Calculated properties

W(110) (clean surface), ordered monolayer of the phosphonic acid C11H25O4P (R-PO(OH)2 → RPO3H* + ½ H2, R = 11-hydroxyundecyl), surface density 4.72 molecules per nm², 1 in each cell by rev-vdW-DF2 (remark: not checked against measurements) → reaction energy per molecule (from the uncoated surface and the gas, negative if favourable) -3.78 eV, reaction energy per area (from the uncoated surface and the gas, negative if favourable) -17.8 eV/nm², work function of the uncoated surface 5.07 eV
Cu(100) (clean surface), ordered monolayer of the phosphonic acid C4H11O3P (R-PO(OH)2 → RPO3* + H2, R = butyl), surface density 4.51 molecules per nm², 2 in each cell by rev-vdW-DF2 (remark: not checked against measurements) → reaction energy per molecule (from the uncoated surface and the gas, negative if favourable) -1.23 eV, reaction energy per area (from the uncoated surface and the gas, negative if favourable) -5.6 eV/nm², work function of the uncoated surface 4.81 eV
Mo(110) (clean surface), ordered monolayer of the amine C8H19N (R-NH2 → RNH2*, R = octyl), surface density 4.77 molecules per nm², 1 in each cell by r2SCAN+rVV10 on rev-vdW-DF2 geometries (remark: not checked against measurements) → reaction energy per molecule (from the uncoated surface and the gas, negative if favourable) -1.66 eV, work function of the uncoated surface 4.76 eV
adsorbate-free α-Al2O3(0001), ordered monolayer of the alcohol C8H18O (R-OH → RO* + H*, R = octyl, H* on a surface anion), surface density 2.56 molecules per nm², 1 in each cell by BEEF-vdW on rev-vdW-DF2 geometries (remark: not checked against measurements) → reaction energy per molecule (from the uncoated surface and the gas, negative if favourable) -2.11 eV